| compound | case | functional | remark | site-projected s spin magnetisation (PAW sphere) [electrons] |
|---|---|---|---|---|
| amorphous form of InGaZnO<sub>4</sub> | H atom (neighbours Ga at 1.74 Å (which has 4 O), Zn at 1.79 Å (4 O); nearest O at 2.45 and 2.48 Å) at an O vacancy holding one H (charge 0; as H on metal; the missing O was bonded to 2 In and 1 Zn; nearest metals In at 2.0 Å, In at 2.0 Å, Zn at 2.2 Å, Ga at 2.9 Å and Ga at 3.0 Å) | LAK on r²SCAN geometries | a learned potential made the glass; it may ionize in a larger cell; this form is never the stable one in HSE06 | 0.019 |